Computed values

At the PBEsol on HSE06 geometries level, the Os interstitial in diamond cubic Si in Fd3̄m, #227 (charge state -1, S = 1/2, approximately D2d symmetry) shows a net spin on all the Os atoms of 0.25 electrons and a net spin on all the Si atoms of 0.75 electrons.